- ZrSe₂I₂ in C2/m, (001) in-plane biaxial strain of +2%: MACE-MPA-0+D3(BJ) (machine-learned potential) (remark: without LO-TO splitting) top zone-centre optical mode 282 cm⁻¹
- Zn₂ScGa₃O₈ in R-3m: DFT (PBEsol) volume 10.7 Å3/atom
- Sn₂HfO₄ in P4₂/mbc: CHGNet 0.3.0 (machine-learned potential) volume 17.1 Å3/atom
- ordered Zn₀.₅Mg₀.₅Se₀.₂₅Te₀.₇₅ in R3m, -2% uniaxial deformation along [11-20]: DFT (PBEsol) strain energy 1.916 meV per atom, σ_uniaxial (tensile > 0) -1.075 GPa
- ZrSn₂Se₆ in P-3m1: r²SCAN+D3(BJ) ΔEf -0.82 eV/atom
- NaLiSe in R-3m: DFT (PBEsol) ΔEf -1.03 eV/atom
- Na₂Bi₂O₂SSe in P4mm, -0.75% uniaxial deformation along [001]: DFT (PBEsol) volume 18.7 Å3/atom
- KNaTeBr₆ in P312, +0.5% uniaxial deformation along [11-20]: B3PW91 calculated bandgap 3.70 eV
- Y₂Se₃ in C2/c: DFT (r2SCAN) softest optical mode frequency at q = 0 (negative if unstable) 60.35 cm⁻¹, average κL at 300 K 3.373 W/m-K, isotropic average of the lattice thermal conductivity tensor at 300 K in the absence of isotopic disorder 3.422 W/m-K
- Rb₃TeH in Pm-3m: SG4 volume 34.3 Å3/atom
- La₆BiSe₁₂ in R-3: MACE-MPA-0 (machine-learned potential) volume 31.2 Å3/atom
- RbMg₂BO₃Br₂ in R32: SevenNet-l3i5 (machine-learned potential) softest optical mode frequency at q = 0 (negative if unstable) 33.83 cm⁻¹
- rock-salt TlBr in Fm-3m: hybrid DFT (HSE06) calculated minimum direct band gap 3.008 eV [measured: TlBr (Pm-3m): smallest direct gap 3.02 eV]
- Mg₄PdSn in I422, with the lattice vectors of Mg₄PdAl: HSE12s+SOC electronic density of states near the Fermi level (within about 0.2 eV) 0.356 states/eV per atom
- ordered Cs₁.₅K₀.₅Mo₀.₅W₀.₅O₄ in P3m1: DFT (PBEsol) electron effective mass 3.78 m0
- CaFe₂S₄ in I4/m: TASK calculated minimum direct band gap 2.049 eV
- InVO2 in R-3m: DFT (PBEsol) electronic density of states near the Fermi level (within about 0.2 eV) 0.811 states/eV per atom, Fermi velocity averaged over the Fermi surface 2.060 10⁵ m/s, spin polarisation in the vicinity of the Fermi level 83.15 %, largest atomic spin magnetic moment 1.354 μB
- InAl₂PAs₂ in I-4m2: GFN1-xTB (tight binding) volume 23.3 Å3/atom
- LiF₂H in P6₃/mmc: hybrid DFT (HSE06) calculated minimum direct band gap 10.68 eV
- TiPdGe in F-43m, (110) in-plane biaxial strain of +0.75%: revPBE0 calculated minimum direct band gap 2.602 eV, strain energy 1.675 meV per atom, mean in-plane stress σ∥ (positive = tensile) 1.850 GPa
- ordered Sr₀.₅Ca₀.₅C₂N₂S₂ in C2: DFT (PBEsol) volume 17.7 Å3/atom
- RbKLiP in P6₃mc: PET-OMat-S (machine-learned potential) elastic stiffness constant C44 5.52 GPa, ν_VRH 0.223, longitudinal wave velocity of the polycrystalline aggregate 3.052 km s⁻¹, transverse sound velocity vt of the polycrystalline aggregate 1.822 km s⁻¹, Debye temperature from elastic constants 186.4 K
- L12 TiCo₃, (110) in-plane biaxial strain of -1.2%: PBEsol+DMFT largest long-lived d-shell local moment in the paramagnetic state 0.370 μB, maximum instantaneous local moment of a d shell 1.616 μB, mass enhancement m*/m 1.653
- ordered Sn₀.₅Si₀.₅HfO₄ in P2/m: DFT (PBEsol) (remark: without LO-TO splitting) top zone-centre optical mode 860 cm⁻¹